Calculated properties

- Ag2Ti (P6/mmm, No. 191): PET-OMat-S (machine-learned potential) shear modulus (Hill average) 35.36 GPa, Young's modulus (Hill average) 95.48 GPa, energy relative to the P4/nmm structure 125.4 meV/atom, Poisson's ratio (Hill average) 0.350, longitudinal speed of sound in a polycrystal 4.257 km/s, transverse speed of sound in a polycrystal 2.044 km/s
- TaMo2Cu6Al3 (Cmmm): MACE-MPA-0 (machine-learned potential) shear modulus (Hill average) 57.45 GPa, Young's modulus (Hill average) 154.8 GPa, highest zone-centre vibration of the computed cell 318.3 cm⁻¹, energy of mixing from TaCu2Al and MoCu2Al in the P4/mmm structure -22.67 meV/atom, Poisson's ratio (Hill average) 0.348, longitudinal speed of sound in a polycrystal 5.334 km/s
- SnInPSe (P3m1): rev-vdW-DF2 shear modulus (Hill average) 19.48 GPa, Young's modulus (Hill average) 48.35 GPa, elastic constant C11 84.25 GPa, elastic constant C12 21.62 GPa, elastic constant C13 19.30 GPa, elastic constant C33 29.04 GPa
- ZnK2SiTe4 (I-42m, No. 121): PET-OMat-S+D3(BJ) (machine-learned potential) shear modulus (Hill average) 12.74 GPa, Young's modulus (Hill average) 31.71 GPa, elastic constant C11 33.33 GPa, elastic constant C12 13.18 GPa, elastic constant C13 10.18 GPa, elastic constant C33 55.38 GPa
- Sn4SSe7 (P3m1, No. 156): rVV10 shear modulus (Hill average) 17.09 GPa, Young's modulus (Hill average) 44.10 GPa, elastic constant C11 93.98 GPa, elastic constant C12 28.81 GPa, elastic constant C13 20.57 GPa
- IrRbCs2H6 (Fm-3m, No. 225): PET-OMAD-S+D3(BJ) (machine-learned potential) shear modulus (Hill average) 15.81 GPa, Young's modulus (Hill average) 39.94 GPa, elastic constant C11 49.61 GPa, elastic constant C12 17.32 GPa, elastic constant C44 15.60 GPa, Poisson's ratio (Hill average) 0.263
- AuAgN4Te2 (P-1, No. 2): HSE06+D3(BJ) shear modulus (Hill average) 3.58 GPa, Young's modulus (Hill average) 9.51 GPa, highest zone-centre vibration of the computed cell 2464 cm⁻¹, Poisson's ratio (Hill average) 0.327
- CdCaF2Cl2 (P2/m, No. 10): rVV10 shear modulus (Hill average) 12.12 GPa, Young's modulus (Hill average) 31.83 GPa, highest zone-centre vibration of the computed cell 361.0 cm⁻¹, energy of mixing from CdFCl and CaFCl in the R-3m structure -6.263 meV/atom, Poisson's ratio (Hill average) 0.313
- InScN2 (C2/m, No. 12): PET-OMat-S (machine-learned potential) shear modulus (Hill average) 104.3 GPa, Young's modulus (Hill average) 261.6 GPa, Poisson's ratio (Hill average) 0.255, longitudinal speed of sound in a polycrystal 7.068 km/s, transverse speed of sound in a polycrystal 4.055 km/s, elastic Debye temperature 581.0 K
- Hg3CdSSe2Te (Cm, No. 8): PET-OMat-S (machine-learned potential) shear modulus (Hill average) 13.71 GPa, Young's modulus (Hill average) 36.97 GPa, highest zone-centre vibration of the computed cell 233.6 cm⁻¹, energy of mixing from Cd4SSe2Te and Hg4SSe2Te in the I-42m structure 3.339 meV/atom, Poisson's ratio (Hill average) 0.349, longitudinal speed of sound in a polycrystal 2.924 km/s
- Mg2PN3 (Cmc21): r2SCAN shear modulus (Hill average) 96.38 GPa, Young's modulus (Hill average) 242.1 GPa, Poisson's ratio (Hill average) 0.256, longitudinal speed of sound in a polycrystal 9.676 km/s, transverse speed of sound in a polycrystal 5.540 km/s, elastic Debye temperature 831.1 K
- Sn3YAs4 (Pm-3m, No. 221): PBEsol shear modulus (Hill average) 38.37 GPa, Young's modulus (Hill average) 98.28 GPa, highest zone-centre vibration of the computed cell 203.1 cm⁻¹, energy of mixing from SnAs and YAs in the Fm-3m structure 72.14 meV/atom, Poisson's ratio (Hill average) 0.281, longitudinal speed of sound in a polycrystal 4.400 km/s